formula, symmetry, case, theory, result
orthorhombic AlPt2In, Cmcm, in the MgPt2In lattice, r2SCAN+D3(BJ)+SOC, D(E) averaged from about 0.2 eV below to about 0.2 eV above E_F 0.351 states/eV per atom
WC-type zirconium monotelluride, -, uniaxially strained by +1.5% along [11-20], LAK, D(E) averaged from about 0.2 eV below to about 0.2 eV above E_F 0.144 states/eV per atom; strain energy per atom 1.348 meV/atom; uniaxial stress σ (positive in tension) 1.246 GPa
orthorhombic TaIr2B4, Immm, in the TaCo2B4 lattice, PBEsol, D(E) averaged from about 0.2 eV below to about 0.2 eV above E_F 0.157 states/eV per atom
Al2NiSi, P63/mmc, -, PBEsol, D(E) averaged from about 0.2 eV below to about 0.2 eV above E_F 0.482 states/eV per atom
L12 Ag3In, -, -, SG4, D(E) averaged from about 0.2 eV below to about 0.2 eV above E_F 0.293 states/eV per atom; mean Fermi velocity ⟨v_F⟩ 12.26 10⁵ m/s; Drude plasma energy ħω_p averaged over directions 8.431 eV; direction-averaged ρλ 9.075 10⁻¹⁶ Ω m²
trigonal TaPt2SSe5, P3m1, ε_biax = -1.6% in the (0001) plane, SCAN, D(E) averaged from about 0.2 eV below to about 0.2 eV above E_F 0.223 states/eV per atom
orthorhombic Ba2Zn3, Immm, -, BLYP, D(E) averaged from about 0.2 eV below to about 0.2 eV above E_F 0.686 states/eV per atom
cubic V2WMo, Fm-3m, under 3 GPa pressure, r2SCAN+SOC, D(E) averaged from about 0.2 eV below to about 0.2 eV above E_F 0.741 states/eV per atom; mean Fermi velocity ⟨v_F⟩ 5.958 10⁵ m/s
orthorhombic Y2PdAuAl4, Amm2, -, OFR2, D(E) averaged from about 0.2 eV below to about 0.2 eV above E_F 0.256 states/eV per atom
tetragonal La2AsSb, P4/mmm, -, HSE06, D(E) averaged from about 0.2 eV below to about 0.2 eV above E_F 0.053 states/eV per atom; VRH shear modulus G 38.55 GPa; Hill-averaged Young's modulus 95.70 GPa; elastic constant C11 109.8 GPa; elastic constant C12 55.28 GPa; elastic constant C13 19.44 GPa
monoclinic GaAl4Sb2N3, C2, -, mTASK, D(E) averaged from about 0.2 eV below to about 0.2 eV above E_F 0.181 states/eV per atom
orthorhombic Sr3PdAs4, Immm, ε_biax = +2.4% in the (001) plane, PBEsol, D(E) averaged from about 0.2 eV below to about 0.2 eV above E_F 0.282 states/eV per atom; strain energy per atom 8.007 meV/atom; half-trace of the in-plane stress tensor (compression negative) 2.004 GPa
cubic Li2MgCd, Fm-3m, in the Li2MgIn lattice, LAK, D(E) averaged from about 0.2 eV below to about 0.2 eV above E_F 0.337 states/eV per atom; mean Fermi velocity ⟨v_F⟩ 10.48 10⁵ m/s
tetragonal Ta3W2Nb, P4/mmm, -, SG4, D(E) averaged from about 0.2 eV below to about 0.2 eV above E_F 0.937 states/eV per atom
tetragonal AuAg, I41/amd, -, HSE12s, D(E) averaged from about 0.2 eV below to about 0.2 eV above E_F 0.238 states/eV per atom; mean Fermi velocity ⟨v_F⟩ 13.89 10⁵ m/s
trigonal Ti3S2Se4, P3m1, -, r2SCAN+rVV10, D(E) averaged from about 0.2 eV below to about 0.2 eV above E_F 0.207 states/eV per atom